First-principles data

With hybrid DFT (HSE06), we obtain for the (11-20) surface of trigonal BGaN2 (space group P3m1) (film 7.2 angstroms in thickness) a mean nearest-neighbour (NN) spacing of 1.599 angstrom, a height difference between the highest and lowest nuclei in the film of 6.040 angstrom and a minimum nearest-neighbour distance of 1.431 angstrom.

With DFT (r2SCAN), we obtain for the (110) surface of tetragonal CoMoTa2 (space group P4/mmm) (film 4.5 angstroms in thickness) a mean nearest-neighbour (NN) spacing of 2.468 angstrom, a height difference between the highest and lowest nuclei in the film of 2.101 angstrom and a minimum nearest-neighbour distance of 2.426 angstrom.

Calculations on the (10-10) surface of hexagonal CaCuIn (space group P-62m) (film 19.1 angstroms in thickness) with DFT (r2SCAN) yield a mean nearest-neighbour (NN) spacing of 2.838 angstrom, a height difference between the highest and lowest nuclei in the film of 17.93 angstrom and a minimum nearest-neighbour distance of 2.699 angstrom.

With DFT-PBEsol, we obtain for the (100) surface of tetragonal FNdSe (space group P4/nmm) (film 8.0 angstroms in thickness) a mean nearest-neighbour (NN) spacing of 2.511 angstrom, a height difference between the highest and lowest nuclei in the film of 6.894 angstrom and a minimum nearest-neighbour distance of 2.285 angstrom.

With DFT-PBEsol, we obtain for the (010) surface of orthorhombic Cr4N (space group Fdd2) (film 9.2 angstroms in thickness) a mean nearest-neighbour (NN) spacing of 1.892 angstrom, a height difference between the highest and lowest nuclei in the film of 8.008 angstrom and a minimum nearest-neighbour distance of 1.827 angstrom.

With DFT-PBEsol, we obtain for the (11-20) surface of rhombohedral CrN4Ti2Zr (space group R3m) (film 6.1 angstroms in thickness) a mean nearest-neighbour (NN) spacing of 1.984 angstrom, a height difference between the highest and lowest nuclei in the film of 4.677 angstrom and a minimum nearest-neighbour distance of 1.914 angstrom.

With DFT-PBEsol, we obtain for a (010)-oriented film of FePt3V2 (thickness ≈ 11 Å, indexed as {110} in the underlying tetragonal cell, Ni substituted for the outermost Pt) (remark: doubtful) a mean nearest-neighbour (NN) spacing of 2.516 angstrom, a separation of the outermost nuclei along the surface normal of 9.068 angstrom and a nearest-neighbor distance between a substituted site and the rest of the film of 2.432 angstrom.

Calculations on the (110) surface of orthorhombic Au3Cu (space group Pmmm) (film 8.1 angstroms in thickness) with DFT (r2SCAN) yield a mean nearest-neighbour (NN) spacing of 2.695 angstrom, a height difference between the highest and lowest nuclei in the film of 6.126 angstrom and a minimum nearest-neighbour distance of 2.618 angstrom.

Calculations on the (110) surface of anti-PbCl2-type caesium sulphide (film 13.5 angstroms in thickness) with hybrid DFT (HSE06) yield a mean nearest-neighbour (NN) spacing of 3.386 angstrom, a height difference between the highest and lowest nuclei in the film of 13.16 angstrom and a minimum nearest-neighbour distance of 3.250 angstrom.

With DFT-PBEsol, we obtain for the (010) surface of orthorhombic Mn2Pt3Ti (space group Cmmm) (film 5.9 angstroms in thickness) (remark: not the ground state) a mean nearest-neighbour (NN) spacing of 2.655 angstrom, a height difference between the highest and lowest nuclei in the film of 4.371 angstrom and a minimum nearest-neighbour distance of 2.625 angstrom.

Calculations on the (100) surface of orthorhombic CaNi2P4 (space group Fddd) (film 5.1 angstroms in thickness) with DFT (r2SCAN) yield a mean nearest-neighbour (NN) spacing of 2.252 angstrom, a height difference between the highest and lowest nuclei in the film of 4.407 angstrom and a minimum nearest-neighbour distance of 2.113 angstrom.

Calculations on a free-standing 2D crystal of monoclinic Bi5S4SbTe5 (space group Cm) (1 layer thick) with r²SCAN+D3(BJ) yield a mean nearest-neighbour (NN) spacing of 2.852 angstrom, a separation of the outermost nuclei along the surface normal of 7.784 angstrom, an a of 4.193 angstrom and a unit-cell edge length b of 21.76 angstrom.

Calculations on the (100) surface of tetragonal Al2GaP2Sb (space group I-4m2) (film 10.0 angstroms in thickness) with DFT (r2SCAN) yield a mean nearest-neighbour (NN) spacing of 2.403 angstrom, a height difference between the highest and lowest nuclei in the film of 8.967 angstrom and a minimum nearest-neighbour distance of 2.327 angstrom.

Calculations on the (010) surface of monoclinic In3ScSe6Y2 (space group C2/m) (film 18.0 angstroms in thickness) with hybrid DFT (HSE06) yield a mean nearest-neighbour (NN) spacing of 2.871 angstrom, a height difference between the highest and lowest nuclei in the film of 16.32 angstrom and a minimum nearest-neighbour distance of 2.713 angstrom.

Calculations on the (110) surface of tetragonal CuHfTi (space group I4mm) (film 8.6 angstroms in thickness) with DFT (r2SCAN) yield a mean nearest-neighbour (NN) spacing of 2.595 angstrom, a height difference between the highest and lowest nuclei in the film of 6.445 angstrom and a minimum nearest-neighbour distance of 2.508 angstrom.

Calculations on the (010) surface of GaAlBAs3 (space group Cm) (9.4 Å film) with hybrid DFT (HSE06) yield a mean nearest-neighbour (NN) spacing of 2.195 angstrom, a height difference between the highest and lowest nuclei in the film of 8.084 angstrom and a minimum nearest-neighbour distance of 2.029 angstrom.

With DFT-PBEsol, we obtain for the (110) surface of γ-nickel (film 6.1 angstroms in thickness) a mean nearest-neighbour (NN) spacing of 2.367 angstrom, a height difference between the highest and lowest nuclei in the film of 4.710 angstrom and a minimum nearest-neighbour distance of 2.355 angstrom.

With hybrid DFT (HSE06), we obtain for the (010) surface of BaYCuSe3 (space group P21/m) (6.1 Å film) a mean nearest-neighbour (NN) spacing of 2.629 angstrom, a height difference between the highest and lowest nuclei in the film of 5.231 angstrom and a minimum nearest-neighbour distance of 2.367 angstrom.

With DFT (r2SCAN), we obtain for the (110) surface of tetragonal AlRu4Ti5 (space group P4/mmm) (film 6.5 angstroms in thickness) a mean nearest-neighbour (NN) spacing of 2.585 angstrom, a height difference between the highest and lowest nuclei in the film of 4.543 angstrom and a minimum nearest-neighbour distance of 2.489 angstrom.

Calculations on the (311) surface of cubic GeMn3 (space group Pm-3m) (film 6.5 angstroms in thickness) with DFT-PBEsol (remark: doubtful) yield a mean nearest-neighbour (NN) spacing of 2.386 angstrom, a height difference between the highest and lowest nuclei in the film of 5.464 angstrom and a minimum nearest-neighbour distance of 2.260 angstrom.

With DFT (r2SCAN), we obtain for the (110) surface of orthorhombic Ba2N3P (space group Cmcm) (film 10.9 angstroms in thickness) a mean nearest-neighbour (NN) spacing of 1.984 angstrom, a height difference between the highest and lowest nuclei in the film of 10.82 angstrom and a minimum nearest-neighbour distance of 1.590 angstrom.

With DFT (r2SCAN), we obtain for the (110) surface of Ta5W4Pt (space group P4/mmm) (4.6 Å film) a mean nearest-neighbour (NN) spacing of 2.631 angstrom, a height difference between the highest and lowest nuclei in the film of 2.200 angstrom and a minimum nearest-neighbour distance of 2.603 angstrom.

With DFT (r2SCAN), we obtain for the (11-20) surface of rhombohedral NiSi2Sr (space group R3m) (film 9.7 angstroms in thickness) a mean nearest-neighbour (NN) spacing of 2.501 angstrom, a height difference between the highest and lowest nuclei in the film of 8.466 angstrom and a minimum nearest-neighbour distance of 2.249 angstrom.

With DFT (r2SCAN), we obtain for the (110) surface of tetragonal Ga5Ti4V (space group P4/mmm) (film 3.9 angstroms in thickness) a mean nearest-neighbour (NN) spacing of 2.733 angstrom, a height difference between the highest and lowest nuclei in the film of 2.126 angstrom and a minimum nearest-neighbour distance of 2.725 angstrom.

With DFT (r2SCAN), we obtain for the (10-10) surface of rhombohedral InRuZr6 (space group R-3) (film 7.0 angstroms in thickness) a mean nearest-neighbour (NN) spacing of 2.725 angstrom, a height difference between the highest and lowest nuclei in the film of 6.293 angstrom and a minimum nearest-neighbour distance of 2.489 angstrom.

Calculations on the (11-20) surface of trigonal Ir2NiRu3 (space group P3m1) (film 6.7 angstroms in thickness) with DFT (r2SCAN) yield a mean nearest-neighbour (NN) spacing of 2.519 angstrom, a height difference between the highest and lowest nuclei in the film of 5.201 angstrom and a minimum nearest-neighbour distance of 2.386 angstrom.

With DFT (r2SCAN), we obtain for the (100) surface of tetragonal IrMgPtTi (space group I-4m2) (film 10.3 angstroms in thickness) a mean nearest-neighbour (NN) spacing of 2.642 angstrom, a height difference between the highest and lowest nuclei in the film of 9.219 angstrom and a minimum nearest-neighbour distance of 2.535 angstrom.

With DFT (r2SCAN), we obtain for the (101) surface of tetragonal Nb5S4 (space group I4/m) (film 9.3 angstroms in thickness) a mean nearest-neighbour (NN) spacing of 2.488 angstrom, a height difference between the highest and lowest nuclei in the film of 8.065 angstrom and a minimum nearest-neighbour distance of 2.375 angstrom.

With DFT (r2SCAN), we obtain for the (100) surface of stannite CuInS4Zn2 (film 13.6 angstroms in thickness) a mean nearest-neighbour (NN) spacing of 2.324 angstrom, a height difference between the highest and lowest nuclei in the film of 13.40 angstrom and a minimum nearest-neighbour distance of 2.157 angstrom.

With DFT-PBEsol, we obtain for the (100) surface of monoclinic Co2Ni2Ru (space group C2/m) (film 10.8 angstroms in thickness) a mean nearest-neighbour (NN) spacing of 2.425 angstrom, a height difference between the highest and lowest nuclei in the film of 9.800 angstrom and a minimum nearest-neighbour distance of 2.376 angstrom.

With DFT (r2SCAN), we obtain for the (10-10) surface of trigonal Mo4Nb3W2 (space group P-3m1) (film 15.5 angstroms in thickness) a mean nearest-neighbour (NN) spacing of 2.678 angstrom, a height difference between the highest and lowest nuclei in the film of 14.17 angstrom and a minimum nearest-neighbour distance of 2.477 angstrom.

With DFT (r2SCAN), we obtain for the (11-20) surface of hexagonal CuGeSr (space group P-6m2) (film 6.2 angstroms in thickness) a mean nearest-neighbour (NN) spacing of 2.615 angstrom, a height difference between the highest and lowest nuclei in the film of 4.098 angstrom and a minimum nearest-neighbour distance of 2.308 angstrom.